Computed values

| crystal | theory | energy of formation [eV/atom] |
|---|---|---|
| spinel MgSc2S4 | r²SCAN | -2.1 |